crystal, case, functional, remark, energy of the crystal that it was cut from relative to the bulk monoclinic (P21/c) phase [meV per cation]
"substrate-free HfO2 film 7 cation layers thick, cut parallel to the (110) plane of the cubic Fm-3m crystal", "bare, held to its symmetry", r2SCAN on r2SCAN+rVV10 geometries, not checked against measurements, 233.2
T-phase (P42/nmc) ZrO2 (110) film with 6 layers of metal ions and vacuum on both sides, "indexed on a 3.6 × 3.6 × 5.2 Å cell, with 1 NH3 taken up on each face per 26 Å² cell", r2SCAN on r2SCAN+rVV10 geometries, not checked against measurements, 79.8
polar o-phase (Pca21) Hf0.5Zr0.5O2 (111) film with 5 layers of metal ions and vacuum on both sides, "polar axis c, Hf and Zr in alternate planes, with 1 × (O²⁻ added on the positive face and O²⁻ taken off on the negative face) per 45 Å² cell", r2SCAN on r2SCAN+rVV10 geometries, not checked against measurements, 54.6